Computed values

According to SevenNet-0 (machine-learned potential), neutral v_{Au} in intermetallic VAu in P4/nmm (vanadium-rich, 32 atoms/cell) (remark: doubtful: it relaxed to a cell whose proportions differ from the given one's by over 8%) has a defect formation energy of 1.47 eV. According to GGA-PBEsol, titanium zirconium oxide (TiZrO) in P3m1 has a C33 of 318.8 GPa, a C44 of 88.11 GPa, a Voigt-Reuss-Hill Poisson ratio ν_VRH of 0.285, a longitudinal sound velocity vl (polycrystalline) of 6.956 km s⁻¹, a polycrystalline transverse sound velocity of 3.814 km s⁻¹ and a Debye characteristic temperature from elastic data of 527.2 K. At the HSE level, a neutral Mo-on-Ge antisite (next to 2 Ge and 8 Nb) in Nb4MoGe3 in C2/c (32-atom cell, from the pure elements) (remark: doubtful: it includes the strain energy of another functional's geometry) shows a defect formation energy of 2.01 eV. According to r²SCAN, intermetallic La3Ir7Rh2 in R-3m has a cell parameter a of 5.361 Å, a lattice parameter c of 26.59 Å, a D_calc of 14.82 g/cm3, a mean nearest-neighbor separation of 2.751 Å and a separation of the closest pair of atoms of 2.618 Å. According to r²SCAN, neutral V_{Ge} (site 3 of 8) in tin germanide (SnGe4) in Cm (supercell of 30 atoms) (remark: doubtful: a label or description may not fit the structure that was computed) has an electronic density of states near the Fermi level (within about 0.4 eV) of 0.208 states/eV per atom. At the HSE level, pyrochlore Ca2Sb2O7 shows a computed maximum gap around the Fermi energy of 1.448 eV and a computed energy of the lowest unoccupied state relative to the highest occupied state of 1.448 eV. Measurements on Ca2Sb2O7 (Imma) find a band gap of 3.6 eV (powder). According to r²SCAN, a (100)-oriented Ba2HfS2Se2 surface in I4/mmm (12.3 Å thick) has a computed energy band gap of 1.02 eV. According to DFT-LDA, Si_{Sb} in Na4Ag2PSb in Amm2 (1 out of 4) (remark: doubtful: it includes the strain energy of another functional's geometry) has a substitution energy E_sub of 1.93 eV. At the HSE level, Pb substituting for As (site 2 of 2) in Cs2As3 in Fmmm (1 in 18) shows a computed maximum gap around the Fermi energy of 0.412 eV, a computed energy of the lowest unoccupied state relative to the highest occupied state of 0.412 eV, a total magnetization of the cell of 1 μB and a maximum spin magnetic moment on a single atom of 0.150 μB. According to GGA-PBEsol, a (010)-oriented film of hafnium sulfide (Hf2S3) (about 11 Å thick, with tellurium in place of the outermost sulfur) has an electronic density of states near the Fermi level (within about 0.2 eV) of 0.382 states/eV per atom. According to GGA-PBEsol, Ag_{Bi} in intermetallic Ga2SnBi2 in I4/mmm (1 out of 10) has an electronic density of states near the Fermi level (within about 0.4 eV) of 0.500 states/eV per atom. According to optPBE-vdW, a (100)-oriented intermetallic Mn2Pd3Au6 surface in C2/m (8.6 Å thick) has a work function Φ of 5.00 eV. At the SG4 level, the (001) facet of calcium magnesium sulfide (CaMgS2) in Cmcm (10.9 Å thick) shows a γ_surf of 0.32 J/m^2. According to CHGNet 0.3.0 (machine-learned potential), BaPbUCoO6 in F-43m has a mean atomic volume of 14.6 Å³/atom. At the PET-OMat-S (machine-learned potential) level, intermetallic Co2Pt2Cu in Imm2 shows a mean atomic volume of 13.2 Å³/atom. At the HSEsol+SOC level, the (110) facet of ruthenium palladium arsenide (RuPdAs) in F-43m (6.1 Å thick) shows a work function Φ of 5.00 eV. At the HSE level, barium lead tin oxide (Ba4PbSn3O12) in Im-3m (remark: doubtful) shows a computed maximum gap around the Fermi energy of 1.587 eV. At the r²SCAN level, Fe_{Cu} in alpha-CuInSe2 (x_Fe = 25%) shows a computed energy of the lowest unoccupied state relative to the highest occupied state of 0.000 eV. At the r²SCAN level, Be2GeSiAsP3 in P1 shows an electron band mass of 0.32 m_e. At the DFT-LDA level, Sb substituting for P in In4NPAs2 in Pm (1 in 4) shows a computed energy of the lowest unoccupied state relative to the highest occupied state of 0.000 eV. At the HSE level, neutral V_{In} (8-fold site) in intermetallic Y3ScIn4 in P4/mmm (supercell of 32 atoms) shows an electronic density of states near the Fermi level (within about 0.4 eV) of 0.493 states/eV per atom. At the r²SCAN level, intermetallic LaScPt2Zn in I-4m2 shows a mean atomic volume of 20.9 Å³/atom. At the HSE level, K2Mg2AsBi in P4mm shows a cell parameter a of 4.721 Å, a lattice parameter c of 8.152 Å, a D_calc of 3.755 g/cm3, a mean nearest-neighbor separation of 3.068 Å and an average distance between Bi and its 4 nearest neighbours of 2.942 Å. At the GGA-PBEsol level, Si substituting for C in Ti3AlC in Pm-3m (1 in 8) shows an electronic density of states near the Fermi level (within about 0.4 eV) of 0.716 states/eV per atom. At the r2SCAN+SOC level, A15 Nb3Pt in Pm-3n shows an electronic density of states near the Fermi level (within about 0.4 eV) of 1.044 states/eV per atom. At the HSE level, the (100) surface of BaAg2SnS2Se2 in C2 (12.3 Å film) shows a mean nearest-neighbor separation of 2.563 Å, an extent of the slab's atomic coordinates along the surface normal of 11.45 Å and a separation of the closest pair of atoms of 2.393 Å. At the HSE level, Si_{C} (next to 6 Cr) in tantalum chromium gallium carbide (TaCrGaC) in P-3m1 (1 out of 8) (remark: doubtful: the cell isn't fully relaxed) shows an electronic density of states near the Fermi level (within about 0.4 eV) of 0.287 states/eV per atom, a spin polarization ratio near the Fermi energy of 27.28 %, a total magnetization of the cell of 23.95 μB and a maximum spin magnetic moment on a single atom of 3.045 μB. According to HSE, neutral V_{Se} (next to 1 Cd and 3 Zn) in CdZn2Se2Te in Cm (supercell of 36 atoms) has a computed maximum gap around the Fermi energy of 1.969 eV and a computed energy of the lowest unoccupied state relative to the highest occupied state of 1.969 eV. According to HSEsol, the (010) facet of zirconium titanium silicide (ZrTiSi4) in P-1 (5.0 Å thick) (remark: doubtful: it includes the strain energy of another functional's geometry) has a γ_surf of 1.78 J/m^2. At the vdW-DF-C09 level, Sr3Ag2Zn2P4 in P-3m1 shows an electronic density of states near the Fermi level (within about 0.4 eV) of 0.093 states/eV per atom. According to HSEsol, Cd9Hg6Te2Se13 in Cm (dopants on nearby sites) has a computed maximum gap around the Fermi energy of 0.618 eV and a computed energy of the lowest unoccupied state relative to the highest occupied state of 0.618 eV. According to GGA-PBEsol, Cl_{P} in tantalum cobalt phosphide (TaCo2P2) in P-3m1 (1 out of 12) has an electronic density of states near the Fermi level (within about 0.4 eV) of 0.600 states/eV per atom.